Simulation summary

Q: What does RPBE give for the (120) surface of Pd3PtInAl (Pmn21)?
A: The E_ads(O) from RPBE is 0.39 eV, the E_ads of CO (RPBE) is -1.36 eV and the relative adsorption energy Ead(O) − Ead(CO) at the RPBE level is 1.75 eV.

Q: What does DFT (r2SCAN) give for Pd2Ni (I4/mmm, #139)?
A: The net magnetic moment μ is 0.5 μB/atom.

Task: estimate the RPBE against the same mixture relaxed again result for PbIn3AuNa (Cmcm, #63) (compare: mixture).
Answer: RPBE energy relative to the mixture of competing phases -4 meV atom⁻¹

Task: estimate the HSEsol result for Hg8Cu16Si7PoTe32 (P-42m, #111).
Answer: net magnetic moment μ 0.0 μB/atom